Computed values

| Crystal | Space group | Case | Method | Remark | Result |
|---|---|---|---|---|---|
| amorphous Al2O3 with 7.2 OH per nm² | - | tricarbonyl(cycloheptatriene)molybdenum adsorbed on a full inhibitor layer of (dimethylamino)trimethylsilane (bound by SiMe3(NMe2) + H* → SiC3H9* + C2H7N; 2.7 per nm²), 1.11 nm² cell, gas at 10 Pa | transition-state theory on ωB97M-V//r2SCAN+rVV10 | not checked against measurements; one patch of a glass that a learned potential made; the slab has a lower form; with estimated vibrations | common logarithm of the fraction of sites occupied by the intact molecule at equilibrium at 250 °C, disregarding reactions -6.3 |
| BaNb4O6 | P4/mmm, no. 123 | after r2SCAN structural relaxation | PBEsol + Boltzmann transport with a constant relaxation time | the same calculation in r2SCAN missed its lab check on Hall coefficients for a constant mean free path | 295 K ordinary Hall coeff. (low field, B along a, − for electrons, + for holes) -1.84 ×10⁻¹⁰ m³/C; initial slope dρ_H/dB of the ordinary Hall resistivity at 295 K for B ∥ c (negative if electron-like) -1.16 ×10⁻¹⁰ m³/C; low-field ordinary Hall constant at 295 K, averaged over field directions (positive if hole-like) -1.61 ×10⁻¹⁰ m³/C |
| bare W(110) | - | reaction Hf(NEtMe)4 → Hf(NEtMe)3* + NEtMe* (Hf(NEtMe)4 = tetrakis(ethylmethylamido)hafnium) at a full inhibitor layer of acetic acid (bound by AcOH → C2H3O2* + ½ H2; 7.4 per nm²), less one molecule per cell,, 1.48 nm² cell, gas at 10 Pa | transition-state theory on r2SCAN+rVV10 | not checked against measurements; from a constrained structure, not a true saddle; the final products' energy is unknown; the inhibitors move aside, over an unknown barrier; with estimated vibrations | log10 of the site-normalised net rate (s⁻¹) at 150 °C, parallel reactions not considered -57.0; log10 of the site-normalised net rate (s⁻¹) at 250 °C, parallel reactions not considered -47.4; log10 of the site-normalised net rate (s⁻¹) at 350 °C, parallel reactions not considered -40.9 |
| carborundum (SiC) | P63mc, no. 186 | substitutional Ti on the Si site at the (5,3) triple Shockley stacking fault on the (0001) plane, 4H polytype, Zhdanov symbol read towards the Si-terminated face, charge state q = 0 | r2SCAN (VASP) | - | Q_Bader(Ti), site nearest the fault plane 1.8 e; minimum Ti–C separation for the site nearest the fault plane 1.998 angstrom; off-site shift Δr(Ti) at the site closest to the fault 0.00 angstrom; QTAIM charge of Ti at a site remote from the fault 1.8 e; distance from Ti to its nearest C neighbor in the bulk-like region far from the fault 2.001 angstrom; Ti off-site displacement (far from the fault plane) 0.05 angstrom |
| amorphous In-Ga-Zn oxide (In:Ga:Zn = 4:2:3) | - | O atom (neighbours In at 2.19 Å (which has 5 O), In at 2.20 Å (5 O), In at 2.27 Å (5 O), In at 2.35 Å (5 O); 2.73 Å from the defect) at an O vacancy holding one H (charge +1; as H on metal; the missing O was bonded to 1 In, 1 Ga and 1 Zn; nearest metals Ga at 2.0 Å, Zn at 2.0 Å, In at 2.2 Å, In at 3.2 Å and In at 3.3 Å) | r2SCAN | not checked against measurements; a learned potential made the glass; includes a lasting rearrangement of the glass; without the cell's charged background, about 0.2 eV higher per unit of positive charge; with the core hole its sign may differ | ΔE_B(O 1s, initial state) with respect to the pristine-film O average 0.60 eV; O 1s binding energy shift without final-state effects, relative to the same atom in the absence of the defect 0.97 eV |
| adsorbate-free Mo (110) facet | - | C atom (bonded to 3 H and O; one of 4 alike) of intact adsorbed Hf(OMe)4, surface coverage 0.89 nm⁻² | r2SCAN on r2SCAN+rVV10 geometries | - | net Bader charge of the carbon atom in the ground state 0.46 e; atoms-in-molecules (AIM) charge on C with the core vacancy present and its charge counted -0.61 e; gain in QTAIM electron population of the adsorbate due to the core hole (exaggerates the charge transfer) 0.54; initial-state C 1s CLS range over like atoms (max − min) 0.37 eV |
| methyl-functionalized amorphous SiO2 (model of SiOCH) with 2.8 Si-CH3/nm² and 1.4 OH/nm² | - | reaction [C5H7O2]* + MoO2Cl2 → Cl* + [C5H7O2]MoO2Cl* at a full inhibitor layer of acetylacetone (enol) (bound by Hacac + OH* → C5H7O2* + H2O; 0.7 per nm²), lateral cell area: 1.45 nm² | rev-vdW-DF2//r2SCAN+rVV10 | not checked against measurements; one patch of a glass that a learned potential made; the slab may have a lower form | final-state energy with products adsorbed, relative to reactants at infinite separation 0.95 eV |
| Sc | P63/mmc | slip by 1/3[-1-123] on (11-22) | PBEsol on r2SCAN geometries | not checked against measurements | γ_usf with in-plane atomic positions held fixed and relaxation along the plane normal 867 mJ/m² |
| amorphous indium gallium zinc oxide with an atomic ratio of In:Ga:Zn = 3:1:2 | - | O atom (bonded to 1 Ga and 2 Zn at 1.84 to 2.00 Å), quenched structure 7, no defects | LAK on r2SCAN geometries | such values missed their lab check; a learned potential made the glass | oxygen-17 quadrupolar coupling C_Q 3.79 MHz |
| reaction Ru(chd)(CO)3* → Ru(cyclo[CH2CHCHCHCHCH])(CO)3* + H* on Al-terminated RuAl(100) | - | chd: 1,3-cyclohexadiene | rev-vdW-DF2 | this method missed its lab check; the barrier may be too low, as DFT didn't follow the whole path | E_TS relative to the gas-phase reactant -0.54 eV |
| a-In-Zn-O (cation ratio In:Zn = 2:1) | - | O atom (bonded to 3 In and 1 Zn; 3.73 Å from the defect) at an O vacancy holding one H (charge +1; as H on metal; the missing O was bonded to 3 In; nearest metals In at 2.0 Å, In at 2.1 Å, In at 2.8 Å, In at 3.3 Å and In at 3.7 Å) | r2SCAN | not checked against measurements; a learned potential made the glass; without the cell's charged background, about 0.2 eV higher per unit of positive charge; with the core hole its sign may differ | ΔE_B(O 1s, initial state) with respect to the pristine-film O average 0.77 eV; O 1s binding energy shift without final-state effects, relative to the same atom in the absence of the defect -0.01 eV |
| Ni(CH2CHCH2)* → Ni(CH2CHCH)* + H* on Ni/Si-terminated NiSi(111) | - | - | optB88-vdW//rev-vdW-DF2 | the same calculation in rev-vdW-DF2 missed its lab check; the barrier may be too low, as DFT didn't follow the whole path | activation energy from the adsorbed reactant 1.30 eV |
| bare C54-TiSi2(001) | - | full inhibitor layer of 3-hexyne (bound by hexyne → C6H9* + H*), 1.57 nm² cell, 2.6 molecules per nm² | r2SCAN+rVV10 | the slab has a lower form | widest pinhole diameter upon removal of the most weakly adsorbed molecule 4.8 angstrom; van der Waals footprint of the molecules as a fraction of the surface area 0.89; largest opening diameter 1.8 angstrom; mean h_top of the molecules, measured from the surface 4.3 angstrom |
| amorphous-phase InGaZnO4 | - | Ga atom (neighbours O at 1.83, 1.84 and 1.86 Å; H at 1.60 Å; nearest metal Zn at 2.87 Å; 1.6 Å from the defect) at an O vacancy holding one H (charge +1; as H on metal; the missing O was bonded to 1 In, 1 Ga and 1 Zn; nearest metals Ga at 1.7 Å, Zn at 2.1 Å, In at 2.3 Å, Zn at 2.8 Å and Zn at 3.0 Å) | LAK on r2SCAN geometries | such values missed their lab check; a learned potential made the glass | ⁷¹Ga quadrupolar coupling constant C_Q -10.4 MHz; quadrupolar asymmetry 0.82 |
| dissociative electron ionisation of an isolated SeCl(NCO) molecule into Se(NCO)⁺, atomic chlorine and 2 outgoing electrons | - | - | B2GP-PLYP-D3(BJ)//ωB97X-D3(BJ) | not checked against measurements | thermochemical threshold E_th(0 K) 11.41 eV |
| adsorbate-free Ru (0001) facet | - | surface Ru atom (bonded to 9 Ru, and to S of the adsorbate; level with the adsorbate-free surface's top heavy atom) beside reacted H2S (split into S (on Ru) and 2 × H (on Ru)), surface coverage 0.99 nm⁻² | r2SCAN ΔSCF on r2SCAN+rVV10 geometries | other products may be lower | Ru 3d5/2 BE (vs. E_F, one-point calibration to experiment) 279.76 eV; Ru 3d5/2 BE shift from the substrate signal -0.23 eV; Ru 3d5/2 XPS shift due to initial-state effects, measured from the substrate's own peak -0.19 eV; final-state (screening) contribution to the Ru 3d5/2 binding energy shift from the substrate line -0.04 eV |
| the gas-phase dissociative ionization e⁻ + C2F5CN → CF3CFCN + F⁺ + 2 e⁻ | - | parent molecule: pentafluoropropionitrile | CCSD(T)//ωB97X-D3(BJ) | - | thermochemical threshold E_th(0 K) 21.91 eV |
| EtOH adsorbed on hydroxylated β-Ga2O3(010), with 5.8 terminal OH and 5.8 bridging OH per nm² | - | adsorbed without dissociation, 0.73/nm² | r2SCAN+rVV10 | not checked against measurements | adsorption energy, negative when adsorption is favourable -1.12 eV |
| clean TiN(100) | - | reaction Hf(NEtMe)4 → Hf(NEtMe)3* + NEtMe* (Hf(NEtMe)4 = tetrakis(ethylmethylamido)hafnium), lateral cell area: 1.16 nm² | optB88-vdW//r2SCAN+rVV10 | r2SCAN+rVV10 missed its lab check on barriers; crowded by its periodic images | transition-state energy relative to the adsorbed state 1.37 eV; transition-state energy relative to the separated reactants -1.31 eV |
| La3B2N4 | Immm, no. 71 | crystal structure from r²SCAN, cell edges a, b, c in order of increasing length | LAK | - | ρλ along the a axis at constant λ 32.4 ×10⁻¹⁶ Ω m²; resistivity–mean free path product for transport along b, constant-λ approximation 45.0 ×10⁻¹⁶ Ω m²; resistivity–mean free path product for transport along c, constant-λ approximation 78.7 ×10⁻¹⁶ Ω m²; resistivity times electron mean free path (same λ for all states, from the directional mean of the conductivity) 45.6 ×10⁻¹⁶ Ω m² |
| the gas-phase dissociation TiMeCl3 → TiCl3 + CH3 | - | - | PBE0-D3(BJ)//ωB97X-D3(BJ) | not checked against measurements | BDE at 0 K 2.16 eV |
| Si(100)-(2×1), with one OH and one H on each dimer, and every OH on the same side of the row | - | band of the Si-O stretch of O bonded to Hf and Si (mixed with the Hf-O stretch of O bonded to Hf and Si; one mode per cell) at the reacting site after the step O-H* + HfCl4 → O-HfCl3* + HCl, 1.2 nm² cell | r2SCAN+rVV10 | the product may have lower forms | harmonic wavenumber 961 cm-1; harmonic wavenumber after deuteration (H → D) 963 cm-1 |
| Co(CH2CHCH2)* → Co(CH2CHCH)* + H* on Co/Si-terminated CoSi(100) | - | - | optB88-vdW//rev-vdW-DF2 | the same calculation in rev-vdW-DF2 missed its lab check | activation energy from the adsorbed reactant 0.75 eV |
| (2×2)-O_fcc/Ir(111) at θ_O = 0.25 | - | surface O atom (bonded to 3 Ir, and to Ti of the adsorbate; 0.1 Å above the adsorbate-free surface's top heavy atom) beside intact adsorbed TiCl4, surface coverage 0.98 nm⁻² | RPBE ΔSCF on r2SCAN+rVV10 geometries | its lab check passed, but had no case like this | O 1s BE (vs. E_F, one-point calibration to experiment) 530.58 eV |